DFT results

Compound & Symmetry & Case & Method & Remark & Result \\
\hline
(101) face of alpha-cristobalite (SiO2) bearing 4.9 silicon-bonded CH3 groups per square nanometer & - & reacted O3 (turned into CH3O3 (with CH3 from the slab, on Si)), θ = 0.61 nm⁻² & r2SCAN on r2SCAN+rVV10 geometries & other products may be lower & shift of the vacuum level by the adsorbate (relative to the adsorbate-free surface) -0.09 eV \\
NH2- and NH-covered beta-phase Si3N4(0001) (6.0 and 6.0 per nm², respectively) & - & Zr atom (in C7H13N2Zr; bonded to 2 N and 5 C, and to N of the surface) of the adsorbed product of the step N-Zr(C5H5)(NMe2)2* + NH3 → N-Zr(C5H5)(NH2)(NMe2)* + HNMe2 (earlier: ZrCp(NMe2)3 binds at N-H and loses NMe2 as HNMe2), θ = 0.67 nm⁻² & r2SCAN+rVV10 & the product may have lower forms & shortest bond length Zr-N 2.04 Å; longest bond length Zr-N 2.09 Å; shortest bond length Zr-C 2.53 Å; longest bond length Zr-C 2.58 Å; bond length Zr-N (to the surface) 2.07 Å; height above the adsorbate-free surface's top heavy atom 2.0 Å \\
otherwise hydrogen-covered silicon (110) face & - & band of the antisymmetric Ge-H stretch of GeH3 bonded to Si (one mode per cell) at the reacting site after the step GeH4(g) → GeH3* + H* (at two bonded surface atoms (bare Si and bare Si)), supercell cross-section 1.3 nm² & PBEsol & not checked against measurements; the product may have lower forms; rough, from few k-points & infrared intensity (per cell, summed over both in-plane directions) 180 km/mol \\
3-layer WSe2 with AbA BcB AbA stacking & - & stacking listed bottom to top, anions in uppercase & HSE06 on r2SCAN+rVV10 geometries & not checked against measurements & valence band maximum relative to the vacuum above (at Γ) -5.278 eV; share of the valence band maximum on layer 1 from the bottom 20 %; share of the valence band maximum on layer 2 from the bottom 60 %; share of the valence band maximum on layer 3 from the bottom 20 %; conduction band minimum relative to the vacuum above (at 0.53 of the way from Γ to K) -3.504 eV; share of the conduction band minimum on layer 1 from the bottom 29 % \\
reaction tmeda* → CH3N(CH3)CH2CHN(CH3)CH3* + H* on Ni-terminated δ-Ni2Si(100) (axes b < a < c) & - & tmeda: tetramethylethylenediamine & harmonic transition-state theory on r2SCAN+rVV10//rev-vdW-DF2 & the same calculation in rev-vdW-DF2 missed its lab check on barriers & log10 of the forward rate constant in s⁻¹ (200 °C) 3.0; log10 of the forward rate constant in s⁻¹ (300 °C) 4.8; log10 of the forward rate constant in s⁻¹ (400 °C) 6.2; log10 of the backward rate constant in s⁻¹ (300 °C, per site at unit coverages) 6.2; log10 of the reaction probability per collision from the gas (300 °C) 0.0 \\
single manganese adatom on a bare GaN(10-10) surface & - & - & rev-vdW-DF2 & the same calculation in r2SCAN+rVV10 missed its lab check on barriers; the search for paths was incomplete; a saddle lies slightly off the traced path & hopping diffusion barrier in the easiest direction 0.380 eV; hopping diffusion barrier in the second easiest direction 1.389 eV \\
thermal ALD of NiAl on Al/Ni-terminated NiAl(110) from Ni(EtCp)2, then AlCl3, then H2 & - & doses: 10 Pa for 2 s then 100 Pa for 10 s then 100 Pa for 10 s, with 5 s purges & a mean-field microkinetic model on rev-vdW-DF2 (worse than guessing on published processes) & this model missed its lab check; growth from the precursor alone may be false; the model has no sink for the precursor's carbon, so any that stays limits growth; self-limited growth, off the film's composition; growth that counts as self-limited may still rise with the dose & net Al growth per cycle (300 °C) 1.7 atoms/nm²; net Ni growth per cycle (300 °C) 5.1 atoms/nm² \\
zinc-blende InP & F-43m & Rh on In's site, in the growth that favours it most, with chemical potentials relative to the elements of -1.11 eV for Rh and -0.14 eV for In & r2SCAN+rVV10 with HSE06 band edges & not checked against measurements & formation energy with Fermi level at valence band top (charge +2) 1.97 eV; formation energy with Fermi level at valence band top (charge +1) 2.17 eV; formation energy with Fermi level at valence band top (charge 0) 2.83 eV; formation energy with Fermi level at valence band top (charge -1) 3.77 eV; formation energy with Fermi level at valence band top (charge -2) 5.27 eV; formation energy with Fermi level at valence band top (charge -3) 7.38 eV \\
cuprite (Cu2O) & - & complex formed by a H interstitial and a H interstitial (H_i–H_i), charge 0, C1 symmetry, atom: the defect's H nearest to Cu, with 2 Cu as neighbours & r²SCAN & the structure may be metastable in r2SCAN; the defect has a further local mode, which wasn't calculated & on-site force constant (stiffest axis, with all other atoms held) 8.22 eV/Å²; on-site force constant (middle axis, with all other atoms held) 5.72 eV/Å²; on-site force constant (softest axis, with all other atoms held) 2.27 eV/Å²; harmonic zero-point energy with H less that with D 63 meV \\
CH3CO on Al-terminated RuAl(100) & - & - & rev-vdW-DF2 & - & net Bader charge on the adsorbate -1.03 e; work function change on adsorption (one adsorbate per 1.07 nm²) -0.02 eV; highest harmonic wavenumber of the adsorbate 3013 cm-1 \\
gaseous Ru(CO)4(SMe2) & - & - & PBE0-D3(BJ) & - & dipole moment 4.99 D; HOMO energy -6.29 eV; calculated HOMO-LUMO gap 4.89 eV; zero-point energy 291.0 kJ/mol; standard entropy at 298 K 520 J/(mol K); harmonic wavenumber of the strongest infrared band 2061 cm-1 \\
bare α-Al2O3(0001) & - & surface Al atom (bonded to 6 O, and to Si of the adsorbate; 1.2 Å below the adsorbate-free surface's top heavy atom) beside reacted SiBr4 (split into Br3Si (on Al and O) and Br (on Al)), coverage 0.73 per nm² & r2SCAN+rVV10 & other products may be lower & shortest bond length Al-O 1.81 Å; longest bond length Al-O 1.94 Å; bond length Al-Si (to the adsorbate) 2.42 Å \\
bare molybdenum(110) & - & reaction Mo(PhEt)2 → Mo(PhEt)* + PhEt* (Mo(PhEt)2 = bis(ethylbenzene)molybdenum) at a full inhibitor layer of acetylacetone (enol) (bound by Hacac → C5H7O2* + ½ H2; 3.3 per nm²), 1.54 nm² supercell, gas pressure 10 Pa & transition-state theory on r2SCAN+rVV10 & not checked against measurements; a structure isn't fully relaxed; from a constrained structure, not a true saddle; its electronic state is in doubt; the inhibitors move aside, over an unknown barrier; with estimated vibrations & log10 of the prefactor of the reaction from the adsorbed state in s⁻¹ (250 °C) 13.7; log10 of the rate constant of the reaction from the adsorbed state in s⁻¹ (250 °C) -70.2 \\
H-terminated Si(001)-(2×1) apart from the reaction site, with one subsurface Ge atom directly below the reaction site & - & reaction SiH2Cl2(g) → SiH2Cl* + Cl* (dissociative adsorption) at the two atoms of one dimer (bare Si and bare Si), periodic surface cell, 2.36 nm² & RPBE//r2SCAN+rVV10 & not checked against measurements & adsorption energy before reaction (negative if bound) 0.13 eV; reaction energy (from the separated reactants to the product) -1.65 eV \\
rutile TiO2 supercell (8 formula units) containing 1 oxygen vacancy and 2 Al substituting for Ti & - & lowest arrangement found, (101) film at 0% biaxial strain, space group Cm, the ideal rutile cell's axes, single domain at 0 K and fixed strain & r2SCAN+rVV10 with PBEsol's Born charges and ε∞ & this method missed its lab check; r2SCAN+rVV10 missed a lab check of how strain shifts anatase's soft mode; undoped rutile TiO2 comes out much too soft & polarization induced by 1 MV/cm (normal to the film, in the softer sense) 5.16 μC/cm²; energy density stored at 1 MV/cm (normal to the film, in the softer sense) 2.56 J/cm³ \\
free-standing (101) slab of tetragonal (P42/nmc) HfO2 with 5 cation layers & - & Miller indices referred to a 3.6 × 3.6 × 5.2 Å cell, 6 H2O adsorbed per 45 Å² surface cell on each side & r2SCAN+rVV10 & this method missed its lab check & surface energy (mean of both faces, relative to the crystal and free H2O at 0 K) -0.86 J/m²; energy change from the bare film (per H2O taken up, negative if favorable) -1.125 eV \\
Ti2N & P42/mnm, No. 136 & interstitial F diffusion, along the [001] axis of most rapid transport, exposed to HF and H2 at 1 bar each, treated as a dilute solid solution with no compound precipitation & r2SCAN+rVV10 + harmonic transition-state theory on rescaled r2SCAN geometries and vibrations & not checked against measurements & log10 of the permeability in atoms/(m s) (400 °C) 17.6; log10 of the permeability in atoms/(m s) (800 °C) 17.6 \\
amorphous Ga-Zn-O with Ga:Zn = 1:5 & - & O atom (neighbours Zn at 1.94 Å (which has 3 O), Zn at 1.98 Å (4 O), Zn at 2.01 Å (4 O), Zn at 2.04 Å (4 O); 2.43 Å from the defect) at an O vacancy holding two H (charge +1; as two H on metals; the missing O was bonded to 2 Ga and 1 Zn; nearest metals Ga at 1.7 Å, Zn at 1.8 Å, Ga at 2.9 Å, Zn at 3.5 Å and Zn at 3.5 Å) & LAK on r2SCAN geometries & a learned potential made the glass; this form is never the stable one in HSE06 & isotropic ¹⁷O hyperfine coupling -45.1 MHz; principal ¹⁷O hyperfine value (smallest in size) -24.3 MHz; principal ¹⁷O hyperfine value (middle in size) -24.4 MHz; principal ¹⁷O hyperfine value (largest in size) -86.6 MHz \\
reaction Al(N(CH3)2)2* → Al(N(CH3)2)* + N(CH3)2* on Al-terminated θ-CuAl2(001) precovered with 13.7 O per nm² & - & cell cross-section 1.46 nm^2 & rev-vdW-DF2 & this method missed its lab check on clean surfaces' barriers; the layer has a lower arrangement that the search missed; the saddle has no imaginary mode on a rigid slab; the surface itself rearranges; the layer rearranges into a lower form than its reference; may include a further rebuilding of the surface & energy of the transition state less that on the clean surface, both relative to the gas -1.50 eV \\
gas-phase dissociative ionization e⁻ + Mo(EtCp)(CO)2 → Mo(EtCp)(CO) + CO⁺ + 2 e⁻ & - & - & PBE0-D3(BJ)//ωB97X-D3(BJ) & not checked against measurements & thermochemical threshold energy at 0 K 16.19 eV \\
C segregated to the coincidence interface between Ru(0001) and TiN(001) & - & optimal segregation site, A = 1.01 nm² per solute, coincidence lattice of 16:11 surface meshes, azimuthal rotation 4.3°, TiN strained by 3.1% and -0.2% & r²SCAN & an idealized interface, with no sites tried inside the TiN & shortest C-Ru distance from the solute 1.98 Å; Bader charge of the C solute -0.90 e; Voronoi volume of the C solute 8.4 Å³ \\
Re & P63/mmc, No. 194 & slip by 1/3[1-100] on (0001), ε⊥ = +3% (tension positive), energies as enthalpies at the resulting constant normal stress & r²SCAN & - & slip vector length 1.593 Å \\
Mo on Ti's site in amorphous Ru50Ti50 & - & mean over sites & r²SCAN & a learned potential made the glass & Bader charge of Mo 0.36 e; Bader volume of Mo 15.1 Å³; magnetic moment of Mo 0.0 μB; distance from Mo to its nearest atom 2.51 Å \\
Mg at the coincidence interface between Ru(0001) and β-Si3N4(0001) & - & interfacial solute density of one atom per 1.58 nm², 25:3 surface cells in coincidence at 30°, Si3N4 side strained by 2.6% and 2.6% & r²SCAN & this method missed its lab check; an idealized interface, with no sites tried inside the Si3N4 & Rice-Wang change in the work of separation per solute atom (negative if embrittling) (solute on the Ru fracture surface) 0.13 eV; change in the work of separation per area (solute on the Ru fracture surface) 0.01 J/m² \\